crystal, space group, case, functional, remark, DOS near EF (about ±0.4 eV) [states/eV per atom]
Hf3Ta2NbC6, P-1, "neutral C vacancy (next to 3 Hf, 2 Nb and 1 Ta), 24-atom cell", DFT-r2SCAN, -, 0.284
AlCu₃, "P3m1, trigonal", "Ga on the Al site (site 1 of 2), 25% Ga substitution", HSE12s, "doubtful: the k-mesh, or the interpolation on it, may be too coarse", 0.256
Ni₃CuV₄, "Fmm2, orthorhombic", -, N12, -, 1.189
Mo₁₅Nb, "Pm3̄m, cubic", -, optB88-vdW, -, 0.633
La₃GeN, "C2/m, monoclinic", "neutral H interstitial, simulation box of 30 atoms", DFT-r2SCAN, -, 0.651
Ti₂Hf₂N₃, "P1̄, triclinic", "neutral Ti self-interstitial, simulation box of 35 atoms", DFT-HSE06, -, 0.325
CaAuAl, Pnma, "neutral Au interstitial, 24-atom cell", optB88-vdW, -, 0.448
pyrite IrO₂, -, "Br on the O site, 12.5% Br substitution", vdW-DF-cx, -, 0.631
BaAu4Bi, F-43m, "Ag substituting for Au, 1 in 16", DFT-PBEsol, -, 0.315
AuAg4Ga, Amm2, "Sn substituting for Ga, 1 in 6", BEEF-vdW, -, 0.276
SnCuAg₂S₄, "I4̄, tetragonal", -, DFT-HSE06, -, 0.510
Al₅W, "P6₃22, hexagonal", "Zn on the W site, 1 in every 8 substituted", rev-vdW-DF2, -, 0.260